DFT results

| formula | space group | system | theory | remark | electron affinity [eV] | measured |
|---|---|---|---|---|---|---|
| titanium orthosilicate(010) surface | Cmmm, orthorhombic | 6.2-Å-thick slab | PBE | - | 6.21 | - |
| ordered Mg₀.₆Zn₀.₄O(100) surface | C2/m, monoclinic | 4.3-Å-thick slab | PBE | - | 3.79 | - |
| 1T-hafnium disulfide | P3̄m1, trigonal | nanosheet, 3L | r2SCAN+D3(BJ) | - | 5.12 | - |
| ordered Ge₀.₅Si₀.₅O₂(110) surface | C222₁, orthorhombic | 5.0-Å-thick slab | PBE0@PBE | - | 3.07 | - |
| SnSi₂Ge₃(100) surface | I4̄m2, tetragonal | slab thickness 6.1 Å, H-passivated | PBEsol | - | 3.47 | - |
| lanthanum aluminate(100) surface | I4/mcm, tetragonal | 5.4-Å-thick slab | PBE | - | 2.09 | - |
| Ge₂Sb₂Se₅ | P3̄m1, trigonal | nanosheet, 2L | HSE06@PBE | - | 4.62 | - |
| CsKH₂F₄(100) surface | I422, tetragonal | 11.9-Å-thick slab | HSE06@PBE | doubtful: the cells may differ in a second way, such as a distortion that only some of them made, so their differences needn't come from the stated change | 0.89 | - |
| Sb2SSeTe | R3m | sheet, 1 layer | LDA | doubtful | 4.84 | - |
| tin monosulfide(110) surface | Pnma, orthorhombic | 7.5-Å-thick slab | WC | - | 4.06 | SnS (Pnma): electron affinity = 3.65 eV (single crystal, 300 K, XPS and IPES) |
| Ca₃BN₃(110) surface | P4/mmm, tetragonal | 5.1-Å-thick slab | PBE | - | 2.02 | - |
| CsCl-type TlI | Pm-3m | (110) surface, 14.9 Å film | PBEsol | - | 3.92 | TlI (Cmcm): electron affinity = 3 eV |
| cadmium chloride | R3̄m, rhombohedral | nanosheet, 5L | LDA | - | 4.80 | - |
| fluorite-type strontium fluoride(111) surface | - | 6.8-Å-thick slab | HSE06@PBE | - | 1.20 | - |
| β-Zn2V2O7 | C2/m | (110) surface, 5.0 Å film | HSE06 | - | 4.82 | - |
| Al2AsSb | R3m | (11-20) surface, 8.5 Å film | PBE | - | 4.13 | - |
| MgO | Fm-3m | (110) surface, 16.4 Å film | PBEsol | - | 2.48 | MgO (Fm-3m): electron affinity = 1 eV |
| platinum disulfide | P3̄m1, trigonal | nanosheet, 3L | LDA | - | 5.13 | - |
| lithium indium telluride(112̄0) surface | P3m1, trigonal | 9.0-Å-thick slab | LDA | - | 4.59 | - |
| CsRbGa2S4 | C2 | (100) surface, 7.1 Å film | PBE+D4 | - | 1.73 | - |
| WSSe | - | sheet | RPBE | doubtful | 3.13 | - |
| aluminum tantalate(100) surface | C2/m, monoclinic | 11.6-Å-thick slab | PBEsol | - | 3.76 | - |
| BiSbSeTe₂ | Pm, monoclinic | nanosheet, 2L | PBE+D3 | doubtful | 4.22 | - |
| ordered PbS₀.₇₅Se₀.₂₅(112̄0) surface | R3̄m, rhombohedral | 10.7-Å-thick slab | HSE06 | - | 4.08 | - |